First-principles data

Mo(CO)6-treated amorphous Ta2O5 (4.7 OH/nm², Mo(CO)5 adsorbed, CO released), H2 adsorbed, cell footprint 1.27 nm² | transition-state theory on optB88-vdW//r2SCAN+rVV10 (remark: not checked against measurements; one patch of a glass that a learned potential made; the slab has a lower form) | Arrhenius activation energy of molecular desorption (250 °C): 0.07 eV | log10 of the rate constant of molecular desorption in s⁻¹ (150 °C): 11.8 | log10 of the rate constant of molecular desorption in s⁻¹ (250 °C): 12.0 | log10 of the rate constant of molecular desorption in s⁻¹ (350 °C): 12.1 | log10 of the rate constant of molecular desorption in s⁻¹ (450 °C): 12.1
W + Os system (two neutral atoms in free space), lowest-lying state found, measured from the free-atom dissociation limit | scalar-relativistic ωB97M-V (remark: not checked against measurements) | interaction energy (0.45 Å apart): 7416.7 eV | interaction energy (0.5 Å apart): 5213.6 eV | interaction energy (0.6 Å apart): 2628.3 eV | interaction energy (0.7 Å apart): 1423.5 eV | interaction energy (0.8 Å apart): 805.3 eV | interaction energy (0.9 Å apart): 467.1 eV
InMe3 adsorbed on amorphous Al2O3 with 7.2 F per nm², coverage 0.90 per nm², reacted: split into InC2H6 (on F) and CH3 (on Al), 1 In-C bond opened | rev-vdW-DF2//r2SCAN+rVV10 (remark: not checked against measurements; one small patch, and a learned potential made the glass; the surface is metastable, as it has a lower form; other products may be lower) | reactive adsorption energy from the gas (negative if exothermic): -1.68 eV
reaction tmm* + O* → CH2C(CH)CH2* + OH* on Mo(111), tmm: trimethylenemethane | r2SCAN+rVV10//rev-vdW-DF2 (remark: the same calculation in rev-vdW-DF2 missed its lab check) | activation barrier from the separately adsorbed reactants: 1.18 eV
the gas-phase reaction Ga(OtBu)3 + NH3 → Ga(NH2)(OtBu)2 + tBuOH | PBE0-D3(BJ) (remark: not checked against measurements) | reaction enthalpy at 298 K: 24.1 kJ/mol | reaction entropy at 298 K and 1 bar: 55 J/(mol K)
non-crystalline In–Ga–Zn oxide with [In]:[Ga]:[Zn] = 3:1:2, In atom (neighbours O at 2.06, 2.11, 2.15, 2.22 and 2.25 Å; nearest metal Zn at 3.21 Å), quenched sample no. 5, free of defects | HSE06 ΔSCF on r2SCAN geometries (remark: not checked against measurements; a learned potential made the glass) | core-level In 3d binding-energy shift (relative to its element's mean in the defect-free film): 0.19 eV
gaseous TaF4(hmds), hmds: bis(trimethylsilyl)amido | PBE0-D3(BJ) | dipole moment: 4.62 D | HOMO energy: -8.10 eV | theoretical HOMO-LUMO gap: 6.71 eV | zero-point energy: 627.6 kJ/mol | standard entropy at 298 K: 640 J/(mol K) | harmonic wavenumber of the strongest infrared band: 870 cm-1
InGaZnO4 (indium gallium zinc oxide) (P2/m), osmium on the gallium site, cation-ordered supercell, global-minimum configuration found per charge state | DD-r2SCAN (remark: the supercell may bias an open shell's anisotropy; not checked against measurements) | lowest principal value of the elastic dipole (positive if it expands the crystal) (charge +2, Fermi level at the valence band top): 6.7 eV | middle principal value of the elastic dipole (positive if it expands the crystal) (charge +2, Fermi level at the valence band top): 8.6 eV | highest principal value of the elastic dipole (positive if it expands the crystal) (charge +2, Fermi level at the valence band top): 15.9 eV
Rh(CH3)(PF3)2* + H* -> Rh(PF3)2* + CH4* on Rh (111) | RPBE//rev-vdW-DF2 (remark: this method puts whole depositions too far uphill) | reaction energy (each species adsorbed separately): -0.56 eV
monoclinic ZrO2 (P21/c), interstitial Ti | r2SCAN with HSE06 band edges (remark: a lower state may be missing; less sure for a partly filled d or f shell; an unsure finite-size correction; the host's gap may be too narrow) | transition level above valence band (+4/+3): 2.50 eV | transition level below conduction band (+4/+3): 2.71 eV
bare Ru(0001), reaction HfCp(OMe)3 → C8H13HfO3* + H* (by C-H scission; HfCp(OMe)3 = (cyclopentadienyl)trimethoxohafnium) at a full inhibitor layer of bis(dimethylamino)dimethylsilane (bound by SiMe2(NMe2)2 → SiC6H17N2* + ½ H2; 1.9 per nm²), less one molecule per cell,, 1.57 nm² cell | optB88-vdW//r2SCAN+rVV10 (remark: not checked against measurements) | transition-state energy (relative to the separated reactants): -0.62 eV | activation barrier (from the adsorbed state): 0.71 eV | shift of the transition-state energy by the inhibitor (inhibited less uninhibited surface, each at its best site): 1.20 eV | reaction energy (from the separated reactants to the adsorbed products): -1.22 eV
amorphous Ga-Zn oxide (Ga:Zn = 1:5), O atom (bonded to 4 Zn; 3.24 Å from the defect) at interstitial H (charge -1; as a hydroxyl; nearest metals Zn at 2.5 Å, Zn at 2.5 Å, Zn at 2.6 Å, Zn at 2.6 Å and Zn at 3.1 Å) | LAK on r2SCAN geometries (remark: such values missed their lab check; a learned potential made the glass; metals trap two of the electrons, and in HSE06 such forms are almost never as stable as charge +1; includes a lasting rearrangement of the glass) | quadrupole coupling C_Q of ¹⁷O: 1.63 MHz
bare Si(100), with buckled dimers (p(2×2)), one impact of a neutral 12 eV He atom, incident along the normal, aimed at a point 0.1 Å from the middle of the widest gap between the top atoms, on a line that passes 2.00 Å from Si 1.4 Å below the top and 0.10 Å from Si 2.7 Å below the top, slab at 0 K, depths below the host's highest atom, negative above it | r2SCAN molecular dynamics (remark: one trajectory, not a mean) | depth of the projectile (at 0.5 fs): -0.82 Å | depth of the projectile (at 3.3 fs): -0.17 Å | depth of the projectile (at 6 fs): 0.48 Å | depth of the projectile (at 9 fs): 1.12 Å | depth of the projectile (at 13.5 fs): 1.70 Å | depth of the projectile (at 14.9 fs): 1.67 Å
Al(C2H5)2(CH3O) adspecies on the Al termination of Al3Ta(110) | rev-vdW-DF2 (remark: this method missed its lab check on binding energies; some starts fell apart, so it may be short-lived) | harmonic free energy of adsorption at 10 Pa (200 °C): -0.65 eV | harmonic free energy of adsorption at 10 Pa (300 °C): -0.35 eV | harmonic free energy of adsorption at 10 Pa (400 °C): -0.05 eV
the aqueous cleavage of the Ti-O bond of Ti(OH)3-OTi(OH)3 (a cluster model of TiO2) by HCl, 3 further explicit waters, etchant at 1 mol/L, its parts already together, a path on which the metal first binds the new group | PBE0-D3(BJ)/SMD//B3LYP-D4 (remark: this method missed its lab check; includes the metal's uptake of water; the metal may hold too few waters; forms with a further bridge, which can be much lower, were left out) | Gibbs energy of the product complex relative to the separated reactants (25 °C): 17.3 kJ/mol
α-quartz SiO2(0001) surface with 9.7 geminal OH groups per nm², etch step (*O)2SiF2 + HCl(g) + H2O(g) → (*O)SiClF2 + *OH + H2O(g) (HCl breaking the Si-O back bond, with H2O as the proton's relay), computational cell spanning 1.44 nm² in the surface plane | rev-vdW-DF2//r2SCAN+rVV10 (remark: not checked against measurements; a better way to the gas may need less) | desorption energy of the gaseous product: 0.55 eV
ZrN (zirconium nitride) (Fm-3m), aluminum on the nitrogen site, element-rich limits at μ_i = μ_i(pure element) or where a vacancy formation energy reaches zero, other compounds neglected | DFT-r2SCAN (remark: not checked against measurements) | solution energy (Zr-rich, Al from bulk Al): 4.68 eV | solution energy (N-rich, Al from bulk Al): 6.90 eV
CuAl2 (I4/mcm), free-standing 1.84 nm thick (110) film, 17 atomic layers, both faces Al-terminated and cut 1.35 Å above the next Al layer, with 4.9 N atoms/nm² adsorbed in an ordered layer on the top face, 300 K, current along [1-1-1] | DFT-r2SCAN (remark: not checked against measurements) | ballistic conductance per width (Fermi level shifted by -0.2 eV): 13.3 G₀/nm | ballistic conductance per width (Fermi level shifted by -0.1 eV): 12.6 G₀/nm | ballistic conductance per width (Fermi level shifted by +0.1 eV): 13.1 G₀/nm | ballistic conductance per width (Fermi level shifted by +0.2 eV): 12.8 G₀/nm
gas-phase dissociative electron attachment e⁻ + Ta(NtBu)H2 → Ta(NtBu)H + H⁻ | B2GP-PLYP-D3(BJ)//ωB97X-D3(BJ) (remark: not checked against measurements; a ground state's spin is unsure; lacks the spin-orbit correction) | thermochemical threshold energy at 0 K: 2.79 eV
AlSb (aluminum antimonide), magnesium on the aluminum site, best-case growth conditions for incorporation, μ_Mg = -0.82 eV and μ_Al = -0.48 eV with the elemental standard states as zero | r2SCAN+rVV10 with HSE06 band edges + a hydrogenic model with r2SCAN's band mass (remark: not checked against measurements) | formation energy with Fermi level at valence band top (charge 0): 1.12 eV
Ne + Na system (two neutral atoms in free space), lowest-lying state found, measured from the free-atom dissociation limit | scalar-relativistic PBE0 (remark: not checked against measurements) | interaction energy (0.35 Å apart): 786.5 eV | interaction energy (0.4 Å apart): 553.2 eV | interaction energy (0.45 Å apart): 399.0 eV | interaction energy (0.5 Å apart): 295.1 eV | interaction energy (0.6 Å apart): 174.6 eV | interaction energy (0.7 Å apart): 115.5 eV
Ge, single vacancy, at the measured lattice, charge -3, spin 1/2, about C1 symmetry, nucleus: Ge with 4 Ge at 2.46 to 2.53 Å, 2.53 Å from the atom with the most spin | r2SCAN on HSE06 geometries (remark: probably depends on the cell's size; sensitive to the k-mesh; rough, as it's sensitive to the k-mesh; the isotropic part lacks core polarization) | isotropic ⁷³Ge hyperfine coupling a: -22.0 MHz | axial ⁷³Ge hyperfine coupling b (A∥ = a + 2b): -3.03 MHz
clean TiN(100), reaction Mo(NtBu)2(NMe2)2 → Mo(NtBu)2(NMe2)* + NMe2* (Mo(NtBu)2(NMe2)2 = bis(tert-butylimido)bis(dimethylamido)molybdenum) at a full inhibitor layer of trimethoxy(propyl)silane (bound by Si(nPr)(OMe)3 → SiC5H13O2* + CH3O*; 1.7 per nm²), less one molecule per cell,, cell footprint 1.78 nm² | r2SCAN+rVV10 (remark: not checked against measurements; from a constrained structure, not a true saddle) | transition-state energy (relative to the separated reactants): 0.24 eV | activation barrier (from the adsorbed state): 1.52 eV | shift of the transition-state energy by the inhibitor (inhibited less uninhibited surface, each at its best site): 3.27 eV
amorphous hydrogenated silicon-rich nitride (SiN:H) with 13 atomic percent hydrogen (simulation cell Si52N56H16), reaction Si-N + HF → Si-F + H-N of one molecule with one Si-N bond, lowest value found among bonds of this type | PBE0-D3(BJ) on r2SCAN+rVV10 geometries (remark: the same calculation in r2SCAN+rVV10 missed its lab check on reaction energies; the glass is a bond-switching model) | reaction energy (from the free gas and the empty glass, negative if favourable): -1.83 eV
fourth intermediate in the aqueous cleavage of the Si-N bond of Si(NH2)2F-NHSiH3 (a cluster model of silicon nitride) by F⁻, 6 further explicit waters, etchant at 1 mol/L, associative path; at this point: adduct | ωB97M-V/SMD//B3LYP-D4 | Si-N Wiberg bond order (bond to the leaving group): 0.76 | intrinsic atomic orbital charge on the central Si: 1.81 e | intrinsic atomic orbital charge on the leaving N: -1.19 e | Si-O Wiberg bond order (new bond): 0.90
a (001) superlattice of anatase TiO2 and HfO2, 3 and 1 cation planes in turn, stress-free, space group C2, the ideal anatase cell's axes a ≤ b | DFT-PBEsol (remark: the same calculation in PBEsol on the r2SCAN+rVV10 structure missed its lab check) | optical permittivity along a: 6.05 | optical permittivity along b: 6.05 | optical permittivity along c: 5.49
anatase TiO2 (I41/amd), interstitial C, in the growth that favours it most, with chemical potentials relative to the elements of 0 eV for C | r2SCAN with HSE06 band edges (remark: a lower state may be missing; not checked against measurements) | formation energy with Fermi level at valence band top (charge +4): -8.93 eV | formation energy with Fermi level at valence band top (charge +2): -1.77 eV | formation energy with Fermi level at valence band top (charge 0): 5.05 eV | formation energy with Fermi level in mid gap: -1.67 eV
amorphous Si3N4 with 4.3 NH2 and 4.3 NH per nm², reaction N-H* + Ru(tmm)(CO)3 → N-Ru(CO)3(tmm·H)* (Ru(tmm)(CO)3 = tricarbonyl(trimethylenemethane)ruthenium) at a full inhibitor layer of dichlorodimethylsilane (bound by SiMe2Cl2 + H* → SiC2H6Cl* + HCl; 2.6 per nm²), 1.16 nm² cell, gas at 10 Pa | transition-state theory on r2SCAN+rVV10 (remark: not checked against measurements; from a constrained structure, not a true saddle; its edge-sharing tetrahedra may be unusually reactive; one patch of a glass that a learned potential made; the slab has a lower form; with estimated vibrations) | Arrhenius activation energy of the reaction from the adsorbed state (250 °C): 2.60 eV | log10 of the prefactor of the reaction from the adsorbed state in s⁻¹ (250 °C): 13.2 | log10 of the rate constant of the reaction from the adsorbed state in s⁻¹ (250 °C): -11.9 | log10 of the reverse rate constant in s⁻¹ (250 °C): 12.4 | log10 of the forward rate per site in s⁻¹, ignoring the reverse reaction (250 °C): -21.1
BaPd2Sb2 (P4/nmm), r2SCAN structure | DFT-r2SCAN | ballistic conductance per area (across the (001) plane): 0.171 ×10¹⁵ S/m² | ballistic conductance per area (across the (100) plane): 0.517 ×10¹⁵ S/m² | ballistic conductance per area (across the (110) plane): 0.517 ×10¹⁵ S/m² | ballistic conductance per area (across the (101) plane): 0.482 ×10¹⁵ S/m² | ballistic conductance per area (across the (111) plane): 0.496 ×10¹⁵ S/m²
Si2N2O (Cmc21), silicon vacancy, charge 0, atom: O with 1 Si at 1.56 Å, 2.5 Å from the defect | r2SCAN ΔSCF (remark: such values missed their lab check) | core-level O 1s binding-energy shift (relative to the perfect crystal): -3.77 eV | initial-state part of the O 1s shift (relative to the perfect crystal): -3.03 eV | final-state (screening) part of the O 1s shift (relative to the perfect crystal): -0.74 eV
the gas-phase dissociation CH2I⁻ → CHI + H⁻ | ωB97M-V//ωB97X-D3(BJ) (remark: not checked against measurements; a ground state's spin is unsure) | dissociation energy at 0 K: 4.78 eV
a-HfO2 with a surface OH coverage of 6.7 per nm², reaction O-H* + Hf(NMe2)4 → O-Hf(NMe2)3* + HNMe2 (Hf(NMe2)4 = tetrakis(dimethylamido)hafnium), 1.19 nm² supercell, gas pressure 10 Pa | transition-state theory on optB88-vdW//r2SCAN+rVV10 (remark: r2SCAN+rVV10 missed its lab check on sticking probabilities; a lower path may exist; includes a rearrangement of the surface; one patch of a glass that a learned potential made; with estimated vibrations) | Arrhenius activation energy of the reaction from the adsorbed state (250 °C): 0.13 eV | log10 of the rate constant of the reaction from the adsorbed state in s⁻¹ (250 °C): 10.7